Task: estimate the LAK result for RbAu4In6 (P-6m2) (r2SCAN structure).
Answer: ballistic conductance per area (across the (0001) plane) 0.515 ×10¹⁵ S/m², ballistic conductance per area (across the (10-10) plane) 0.357 ×10¹⁵ S/m², ballistic conductance per area (across the (11-20) plane) 0.362 ×10¹⁵ S/m² and ballistic conductance per area (across the (10-11) plane) 0.484 ×10¹⁵ S/m²

Task: estimate the r²SCAN result for (Nb, N)-codoped ZrO<sub>2</sub> in the antipolar Pbca structure (12.5% cation and 6.25% anion substitution, respectively) (stress-free, one quasi-random Zr28Nb4O60N4 cell) (remark: not checked against measurements).
Answer: shortest edge of the pseudocubic cell 5.024 Å, middle edge of the pseudocubic cell 5.088 Å and longest edge of the pseudocubic cell 5.254 Å

Q: What does r2SCAN+rVV10 give for the reaction O-Zr(C5H5)(NMe2)2* + H2O → O-Zr(C5H5)(NMe2)(OH)* + HNMe2 (co-reactant's ligand exchange; following O-H* + ZrCp(NMe2)3 → O-Zr(C5H5)(NMe2)2* + HNMe2; the grafted Zr is bonded to one O of the surface) on α-cristobalite SiO<sub>2</sub>(101) surface with a single-silanol density of 4.9 nm⁻² (1.63 nm² cell)?
A: The zero-point correction to the activation barrier (from the adsorbed state) is -0.05 eV, the zero-point correction to the transition-state energy (relative to the separated reactants) is 0.07 eV, the zero-point correction to the adsorption energy before reaction is 0.12 eV and the zero-point correction to the reaction energy (from the separated reactants to the separated products) is 0.08 eV.

Q: What does PW6B95-D3(BJ)//ωB97X-D3(BJ) give for the gas-phase oxidative addition CoCp(CO) + HI → CoHCpI(CO) (remark: the same calculation in ωB97M-V missed its lab check on activation energies)?
A: The activation enthalpy at 298 K (from separated reactants, triplet path) is -10.4 kJ/mol.

Q: What does optB88-vdW//r2SCAN+rVV10 give for the reaction MoO2Cl2 → MoOCl2* + O* at a full inhibitor layer of butanoic acid (bound by nPrCOOH → C4H7O* + O* + ½ H2; 3.9 per nm²) on bare Mo(110) (1.54 nm² cell) (remark: not checked against measurements; a lower path may exist; the inhibitors move aside, over an unknown barrier; the top may be a constrained point on the way into the layer)?
A: The transition-state energy (relative to the separated reactants) is -0.39 eV and the shift of the transition-state energy by the inhibitor (inhibited less uninhibited surface, each at its best site) is 4.24 eV.

Task: estimate the RPBE//rev-vdW-DF2 result for the Rh(CH<sub>2</sub>CHCH<sub>2</sub>)<sub>3</sub>* → Rh(CH<sub>2</sub>CHCH<sub>2</sub>)<sub>2</sub>* + CH<sub>2</sub>CHCH<sub>2</sub>* reaction on silicon-terminated MnP-type RhSi(011) (axes b < a < c) (remark: no saddle, and the path may rise further).
Answer: energy of the proposed path's top above the adsorbed reactant 0.19 eV and energy of the proposed path's top relative to the gas-phase reactant 0.00 eV

Q: What does PBE0-D3(BJ)//ωB97X-D3(BJ) give for the gas-phase dissociative ionization e⁻ + SiOClBr → SiOBr⁺ + Cl + 2 e⁻ (remark: not checked against measurements)?
A: The thermochemical threshold energy at 0 K is 13.37 eV.

Q: What does r2SCAN+rVV10 give for GaCl<sub>3</sub> on a free-standing MoS<sub>2</sub> monolayer (coverage 0.72 per nm², intact)?
A: The net Bader charge on the adsorbate is -0.09 e and the vacuum level shift on adsorption is 0.63 eV.